Relaxed structures from a DFT study of these cases:
- a 2-atom W cluster on monolayer MoTe2
- a single W adatom on monolayer MoTe2
- a 3-atom W cluster on monolayer MoTe2
- a 4-atom W cluster on monolayer MoTe2
- a 5-atom W cluster on monolayer MoTe2
- a 6-atom W cluster on monolayer MoTe2

They can include metastable forms and reference structures, such as a clean host or a free molecule. Learned potentials proposed many of the starting structures, and made any amorphous part.

A slab (Mo16Te32W3, net moment 4 μB), relaxed in r2SCAN+rVV10:
51
Lattice="14.1584 0 0 7.0792 12.2615 0 0 0 22.1" pbc="T T F"
Te 1.746 0.719 1.718
Te 13.884 4.218 1.718
Te 10.59 4.143 1.844
Te 14.009 10.131 1.824
Te 7.114 10.165 1.844
Te 12.302 0.972 1.868
Te 3.399 4.007 1.907
Te 8.951 7.212 1.89
Te 12.286 7.198 1.897
Te 10.609 10.107 1.897
Te 5.163 1.032 2.086
Te 7.052 4.219 2.114
Te 15.862 7.02 2.086
Te 5.409 7.065 2.111
Te 8.643 1.036 2.179
Te 17.609 10.03 2.179
Mo 15.513 2.825 3.341
Mo 12.328 3.08 3.639
Mo 7.061 12.202 3.639
Mo 10.659 0.022 3.762
Mo 9.093 3.304 3.83
Mo 10.638 6.141 3.772
Mo 13.895 6.235 3.754
Mo 7.443 6.342 3.841
Mo 8.868 9.209 3.772
Mo 12.326 9.159 3.805
Mo 15.464 9.175 3.831
Mo 5.638 9.288 3.83
Mo 13.905 11.87 3.831
Mo 10.579 11.981 3.753
Mo 6.716 2.255 3.952
W 5.089 4.985 3.99
Mo 17.699 7.752 3.952
W 3.789 2.492 4.118
W 16.441 5.102 4.119
Te 1.773 1.063 5.441
Te 14.197 4.068 5.442
Te 8.723 0.998 5.485
Te 12.415 1.037 5.49
Te 17.616 10.12 5.485
Te 10.794 4.118 5.657
Te 7.222 4.264 5.691
Te 5.534 7.19 5.693
Te 12.312 7.153 5.659
Te 9.022 7.254 5.703
Te 10.583 10.152 5.658
Te 7.194 10.355 5.656
Te 5.232 0.831 5.776
Te 15.722 7.181 5.777
Te 13.992 10.122 5.812
Te 3.683 4.17 6.23

A slab (Mo16Te32W4), relaxed in r2SCAN+rVV10:
52
Lattice="14.1584 0 0 7.0792 12.2615 0 0 0 22.1" pbc="T T F"
Te 12.398 7.43 1.417
Te 6.87 4.222 1.558
Te 10.569 10.219 1.745
Te 14.177 10.342 1.84
Te 8.941 0.96 1.868
Te 5.383 7.192 1.868
Te 8.78 7.163 1.911
Te 16.049 7.237 1.905
Te 7.056 10.147 1.862
Te 17.774 10.188 1.888
Te 5.108 1.198 2.046
Te 1.553 1.027 2.096
Te 3.337 4.247 2.068
Te 13.912 4.257 2.173
Te 12.373 1.127 2.291
Te 10.546 4.16 2.272
Mo 8.293 3.082 3.46
Mo 10.893 6.698 3.537
Mo 13.904 6.707 3.494
Mo 7.074 0.081 3.616
Mo 12.367 9.252 3.578
Mo 5.463 3.475 3.74
Mo 6.973 6.036 3.742
Mo 8.881 9.245 3.667
Mo 15.947 9.256 3.654
Mo 10.496 11.974 3.723
Mo 3.782 6.298 3.79
Mo 5.371 9.123 3.768
Mo 17.735 12.026 3.809
Mo 3.12 2.294 3.901
Mo 7.048 11.899 3.852
W 15.647 4.785 4.132
W 14.153 2.36 4.157
Mo 11.124 2.497 4.399
W 12.589 4.645 4.631
W 9.64 4.799 4.713
Te 5.225 1.106 5.386
Te 8.888 1.107 5.432
Te 14.136 10.318 5.396
Te 8.859 7.219 5.502
Te 15.878 7.185 5.474
Te 7.145 9.992 5.646
Te 10.683 10.1 5.561
Te 17.678 10.064 5.597
Te 1.74 0.764 5.682
Te 3.703 4.238 5.738
Te 5.435 7.17 5.675
Te 12.448 7.257 5.685
Te 12.492 0.671 5.82
Te 7.176 4.104 5.776
Te 14.428 3.931 6.409
Te 10.937 3.91 6.802

A slab (Mo16Te32W5), relaxed in r2SCAN+rVV10:
53
Lattice="14.1584 0 0 7.0792 12.2615 0 0 0 22.1" pbc="T T F"
Te 14.214 4.004 1.374
Te 10.253 3.803 1.546
Te 12.335 7.438 1.568
Te 8.731 0.603 1.664
Te 10.337 10.436 1.729
Te 7.008 10.135 1.932
Te 17.754 10.052 1.91
Te 5.258 0.957 2.004
Te 3.664 3.993 1.993
Te 7.041 4.053 1.978
Te 5.318 7.088 1.96
Te 14.208 10.024 1.975
Te 12.266 0.945 2.062
Te 16.003 6.947 2.077
Te 1.638 1.185 2.184
Te 8.931 7.116 2.181
Mo 12.233 5.073 2.767
Mo 8.689 2.445 3.538
Mo 11.995 9.488 3.538
Mo 17.508 12.042 3.746
Mo 14.167 12.091 3.672
W 13.819 2.581 3.803
Mo 5.396 3.015 3.799
W 14.901 5.125 3.814
Mo 6.984 6.168 3.808
Mo 5.324 9.114 3.816
Mo 16.117 9.078 3.775
Mo 8.809 9.324 3.797
Mo 6.993 12.017 3.834
Mo 10.522 12.195 3.78
W 11.228 2.752 3.944
Mo 3.752 5.933 3.87
Mo 13.807 7.492 3.938
W 9.559 4.984 4.037
Mo 11.042 7.153 4.037
Mo 2.315 3.126 4.105
W 12.517 4.953 5.129
Te 14.054 9.987 5.405
Te 5.339 0.875 5.498
Te 7.346 3.976 5.478
Te 8.723 0.754 5.599
Te 12.272 0.834 5.585
Te 1.734 0.866 5.621
Te 16.04 6.962 5.602
Te 10.563 10.249 5.634
Te 5.365 7.125 5.702
Te 8.835 7.206 5.675
Te 7.04 10.12 5.695
Te 17.702 10.099 5.65
Te 4.01 4.038 5.895
Te 14.617 3.799 6.263
Te 10.543 3.787 6.428
Te 12.43 7.246 6.429

A slab (Mo16Te32W6, net moment 0.3 μB), relaxed in r2SCAN+rVV10:
54
Lattice="14.1584 0 0 7.0792 12.2615 0 0 0 22.1" pbc="T T F"
Te 3.548 4.17 0.56
Te 5.729 7.175 0.688
Te 15.529 7.159 0.746
Te 17.689 10.39 1.002
Te 1.719 0.997 1.935
Te 14.043 3.935 1.949
Te 7.176 4.055 1.914
Te 10.662 10.129 1.865
Te 7.287 10.196 1.854
Te 14.07 10.265 1.928
Te 5.346 0.97 1.991
Te 8.817 1.114 2.067
W 17.722 7.942 2.074
Te 12.443 6.991 2.245
Te 12.267 0.843 2.28
Te 10.622 3.954 2.252
Te 8.807 7.002 2.253
W 16.387 5.42 2.65
W 4.843 5.475 2.638
W 3.545 2.803 2.815
W 6.241 8.06 3.306
W 14.923 7.924 3.364
Mo 16.372 10.131 3.413
Mo 19.14 10.335 3.388
Mo 9.048 9.222 3.829
Mo 12.263 9.23 3.831
Mo 10.566 12.065 3.772
Mo 7.152 0.059 3.875
Mo 7.225 12.17 3.856
Mo 15.454 2.924 4.004
Mo 5.802 3.024 3.984
Mo 10.256 0.159 4.057
Mo 8.786 3.003 4.055
Mo 12.403 2.968 4.061
Mo 7.273 5.618 4.128
Mo 13.96 5.555 4.127
Mo 10.626 5.955 4.059
Mo 17.678 7.901 4.417
Te 3.527 4.324 5.009
Te 7.001 9.966 5.405
Te 14.363 10.008 5.365
Te 5.242 0.912 5.617
Te 12.416 0.822 5.701
Te 1.795 0.86 5.739
Te 12.354 7.128 5.738
Te 8.931 7.142 5.756
Te 10.653 10.201 5.75
Te 17.775 10.206 5.789
Te 10.616 3.941 5.86
Te 5.634 7.041 5.852
Te 15.635 6.961 5.895
Te 8.666 1.006 5.962
Te 14.037 3.815 6.137
Te 7.139 3.932 6.154
